| Formula | Symmetry | Case | Theory | Result |
|---|---|---|---|---|
| InTe | R-3m | -1.6% biaxial strain in the (0001) plane | rev-vdW-DF2 | strain energy 3.809 meV/atom; average in-plane stress (σxx + σyy)/2 (tensile > 0) -0.965 GPa |
| magnesium metastannate | P2₁/m | -2.4% uniaxial deformation along [010] | rigid-ion Morse (force field) | strain energy 5.237 meV/atom; σ_uniaxial (tensile > 0) -5.421 GPa |
| CaCdAsH | P6₃mc | +1.5% uniaxial deformation along [112̄0] | r²SCAN | strain energy 1.167 meV/atom; σ_uniaxial (tensile > 0) 1.230 GPa |
| HfZrMn₄ | F4̄3m | +0.5% uniaxial deformation along [110] | PET-OMat-S (machine-learned potential) | strain energy 0.086 meV/atom; σ_uniaxial (tensile > 0) 0.413 GPa |